Simulation summary

- the aqueous cleavage of the Ge-Ge bond of GeH(GeH3)(OH)-GeH3 (a cluster model of germanium) by HF, 3 further explicit waters, etchant at 1 mol/L, direct path with no adduct: ωB97M-V/SMD//B3LYP-D4 (remark: this method missed its lab check) G_rel of the reactant complex (RC) at 25 °C, with the infinitely separated reactants set to zero 18.7 kJ/mol, transition-state free energy relative to infinitely separated reactants at 25 °C (Ge–F bond forms as Ge–Ge bond breaks, with 2 H transfers) 134.2 kJ/mol, free energy of the product complex with respect to the isolated reactants at 25 °C 1.9 kJ/mol
- SiON wet-etch step in which H₃PO₄ cleaves the Si-N bond of the model cluster Si(OSiH₃)₂(OH)-NHSiH₃ in water, associative attack at 1 molar etchant, with 3 more water molecules included explicitly: ωB97M-V/C-PCM//B3LYP-D4 (remark: this method missed its lab check) G_rel of the reactant complex (RC) at 25 °C, with the infinitely separated reactants set to zero 28.9 kJ/mol, ΔG‡(TS1) vs. separated reactants (Si–O formation, 25 °C) 42.8 kJ/mol, Gibbs free energy change for forming the intermediate adduct from the separated reactants at 25 °C 13.7 kJ/mol, free energy of the second transition state (Si–N bond breaking) relative to the isolated reactants at 25 °C 15.5 kJ/mol, free energy of the product complex with respect to the isolated reactants at 25 °C -26.0 kJ/mol
- the aqueous cleavage of the Si-As bond of SiH2(OH)-AsH2 (a cluster model of arsenic-doped silicon) by OH⁻, 3 further explicit waters, etchant at 1 mol/L, associative path: ωB97M-V/C-PCM//B3LYP-D4 (remark: this method missed its lab check) G_rel of the reactant complex (RC) at 25 °C, with the infinitely separated reactants set to zero -16.3 kJ/mol, Gibbs free energy difference ΔG at 25 °C of transition state 1 (Si-O formation accompanied by H transfer) with respect to the sum of the isolated reactants 35.6 kJ/mol, ΔG for forming the first intermediate, an adduct, from the separate reactants at 25 °C -15.8 kJ/mol, Gibbs free energy of the second intermediate (bond cleaved, new group on the central atom) relative to the separated reactants at 25 °C -55.4 kJ/mol, ΔG(separated reactants → H-transfer TS3) at 25 °C -31.4 kJ/mol, free energy of the product complex with respect to the isolated reactants at 25 °C -72.7 kJ/mol
- aqueous cleavage of the Si-N bond of Si(NHSiH3)2(OH)-NHSiH3 (a cluster model of silicon nitride) by water (helped by NH4⁺), associative attack at 1 molar etchant, with 3 more water molecules included explicitly: r2SCAN-D4/SMD//B3LYP-D4 (remark: this method missed its lab check) G_rel of the reactant complex (RC) at 25 °C, with the infinitely separated reactants set to zero 18.5 kJ/mol, Gibbs free energy difference ΔG at 25 °C of transition state 1 (Si-O formation accompanied by H transfer) with respect to the sum of the isolated reactants 86.4 kJ/mol, ΔG for forming the first intermediate, an adduct, from the separate reactants at 25 °C 33.4 kJ/mol, relative Gibbs energy of the adduct INT2 (25 °C, separated reactants as zero) 30.5 kJ/mol, free energy of the product complex with respect to the isolated reactants at 25 °C -15.8 kJ/mol